Simulation summary

Within r2SCAN+rVV10//rev-vdW-DF2, the reaction MoCp2Cl2(g) + 2 CH3CH(CH3)OH(g) → Mo(s) + 2 CpH(g) + 2 CH3C(CH3)O(g) + 2 HCl(g) (remark: this method missed its lab check, putting depositions too far uphill) is found to have a ΔE<sub>rxn</sub> (electronic) of 3.08 eV, a ΔG at 200 °C with each gas at 1 bar of 0.21 eV, a ΔG at 300 °C with each gas at 1 bar of -0.29 eV and a ΔG at 400 °C with each gas at 1 bar of -0.79 eV.

Within r²SCAN, Mg on Si's site next to Si on N's site in beta-Si3N4 in P63/m (in its lowest form at each charge) (remark: not checked against measurements) is found to have a (1+/0) charge transition level above the VBM of 2.40 eV, a dε(+1/0)/dP, referenced to the VBM of 26 meV/GPa and a pressure coefficient of the energy separation from the (+1/0) level up to the CBM of -11 meV/GPa.